First-principles data

## H interstitial near the amorphous HfO2/amorphous InGa3Zn2O8 interface, 0.2 Å into the amorphous InGa3Zn2O8 from interface 1, bonded to 1 O at charge +1, bonded to 1 Hf + 1 Zn at charge -1
HISS results
remark: one site in one model; shallow levels aren't counted
stable charge across the gap of amorphous InGa3Zn2O8: 1 e

## Sn_Ga near the a-Al2O3/a-InGa3Zn2O8 interface, 0.7 Å into the amorphous InGa3Zn2O8 from interface 1
r2SCAN meta-GGA results
remark: one site in one model; shallow levels aren't counted
stable charge across the gap of amorphous InGa3Zn2O8: 1 e